Computed values

## NbS3Se5W3 in Cm, -0.5% uniaxial strain along [001]
PBE+D3(BJ) results
energy relative to the unstrained cell: 0.268 meV/atom
uniaxial stress, positive in tension: -0.945 GPa

## GeO4Si in Cmmm, +1.12% shear strain between [001] and [100]
MACE-MPA-0+D3(BJ) (machine-learned potential) results
energy relative to the unstrained cell: 0.753 meV/atom
shear stress: 2.473 GPa

## MoW2 in Fmmm, +1.5% uniaxial strain along [100]
PET-OMat-S (machine-learned potential) results
energy relative to the unstrained cell: 4.159 meV/atom
uniaxial stress, positive in tension: 5.501 GPa

## B3CCr3V in Amm2, +0.8% biaxial strain in the (001) plane
MACE-MPA-0 (machine-learned potential) results
energy relative to the unstrained cell: 2.186 meV/atom
mean in-plane stress, positive in tension: 5.287 GPa

## paraelectric lithium tantalate, -1.5% uniaxial strain along [1-100]
GGA-PBEsol results
energy relative to the unstrained cell: 1.808 meV/atom
uniaxial stress, positive in tension: -3.672 GPa

## cubic LaAlO3 in Pm-3m, -3% uniaxial strain along [110]
PBE+D3(BJ) results
energy relative to the unstrained cell: 11.65 meV/atom
uniaxial stress, positive in tension: -11.67 GPa

## Sb4SeTe5 in P1, -1% biaxial strain in the (010) plane
PBE+D3(BJ) results
remark: doubtful: it relaxed to a cell whose proportions differ from the given one's by over 8%
energy relative to the unstrained cell: 1.109 meV/atom
mean in-plane stress, positive in tension: -0.599 GPa

## YSc2InN4 in P2/m, +3% shear strain between [100] and [010]
HSE results
remark: doubtful: it includes the strain energy of another functional's geometry
energy relative to the unstrained cell: 4.993 meV/atom

## zincblende GeSn, +3% biaxial strain in the (001) plane
PET-OMAD-S (machine-learned potential) results
energy relative to the unstrained cell: 10.36 meV/atom
mean in-plane stress, positive in tension: 1.917 GPa

## Al2As6Ga3In in P31m, +1.6% biaxial strain in the (0001) plane
MACE-MPA-0 (machine-learned potential) results
energy relative to the unstrained cell: 5.294 meV/atom
mean in-plane stress, positive in tension: 2.091 GPa

## CoNi2Si6 in P-3m1, +1.5% biaxial strain in the (0001) plane, other dimensions held
GFN1-xTB (tight binding) results
energy relative to the unstrained cell: 5.574 meV/atom
mean in-plane stress, positive in tension: 3.692 GPa

## Ruddlesden-Popper Sr2SnO4 in I4/mmm, -0.75% biaxial strain in the (001) plane
GGA-PBE results
energy relative to the unstrained cell: 1.202 meV/atom
mean in-plane stress, positive in tension: -1.557 GPa

## thiospinel CoNi2S4, +1% biaxial strain in the (100) plane
PET-MAD-S 1.6 (machine-learned potential) results
energy relative to the unstrained cell: 1.908 meV/atom
mean in-plane stress, positive in tension: 2.064 GPa

## GeBiSbTe4, sheet, +2% biaxial strain in its plane
GGA-PBEsol results
energy relative to the unstrained cell: 5.697 meV/atom
mean in-plane stress, positive in tension: 2.052 N/m

## AsIn2P in R3m, +3% uniaxial strain along [11-20]
MACE-MPA-0 (machine-learned potential) results
energy relative to the unstrained cell: 5.027 meV/atom
uniaxial stress, positive in tension: 1.892 GPa

## Mg2OS in P4/mmm, +1% biaxial strain in the (001) plane
BLYP results
energy relative to the unstrained cell: 1.684 meV/atom
mean in-plane stress, positive in tension: 1.806 GPa

## Cd2S5Zn3 in R3m, +1.2% biaxial strain in the (0001) plane
PET-OMAD-S (machine-learned potential) results
energy relative to the unstrained cell: 2.206 meV/atom
mean in-plane stress, positive in tension: 1.363 GPa

## K2NbO6Ta in P4/mmm, +3% uniaxial strain along [100]
PET-OMat-S (machine-learned potential) results
energy relative to the unstrained cell: 11.96 meV/atom
uniaxial stress, positive in tension: 9.332 GPa

## GaInS2, two-dimensional crystal, -0.5% uniaxial strain along a shortest lattice vector
GGA-PBE results
energy relative to the unstrained cell: 0.197 meV/atom
uniaxial stress, positive in tension: -0.329 N/m

## Ge5N8Sn in F-43m, -0.8% uniaxial strain along [001]
PET-MAD-S 1.6 (machine-learned potential) results
energy relative to the unstrained cell: 0.480 meV/atom
uniaxial stress, positive in tension: -1.818 GPa

## BeLa3PS4 in P-43m, -1% biaxial strain in the (001) plane
PET-OMAD-S (machine-learned potential) results
energy relative to the unstrained cell: 1.310 meV/atom
mean in-plane stress, positive in tension: -0.854 GPa

## As2Cu4K in R-3m, -1.5% biaxial strain in the (0001) plane
PET-OMAD-S (machine-learned potential) results
energy relative to the unstrained cell: 5.043 meV/atom
mean in-plane stress, positive in tension: -3.111 GPa

## tetragonal lead titanate, +2.4% uniaxial strain along [001]
GGA-PBE results
energy relative to the unstrained cell: 0.777 meV/atom
uniaxial stress, positive in tension: 0.740 GPa

## BrCa2ClH2 in P4mm, -3% biaxial strain in the (001) plane, other dimensions held
r2SCAN+D3(BJ) results
energy relative to the unstrained cell: 14.98 meV/atom
mean in-plane stress, positive in tension: -4.283 GPa